Compound	Space group	Theory	CBM effective mass [m0]
AgTcCl4	P-1	r2SCAN+rVV10	13.00
LiCdPdF6	P4_2nm	r2SCAN	2.80
Sr3AlSbO7	I4mm	r2SCAN	0.59
Cs3TlSe3	C2/m	r2SCAN+rVV10	0.39
Rb3K3PbBr8	R-3m	r2SCAN+rVV10	0.93
Ra2VCl6	P2_1/c	r2SCAN+U+rVV10	0.62
RaSrTa2O7	Immm	r2SCAN	0.50
BaAg2NpBr8	P-1	r2SCAN+rVV10	19.00
PrMoO4	C2/c	r2SCAN+U	1.10
ordered CuIn0.5Al0.5Se2	I-4	r2SCAN	0.12
Rb2NpSnTe4	P2/m	r2SCAN+rVV10	3.90
Na2NpO2Br4	C2/m	r2SCAN+rVV10	39.00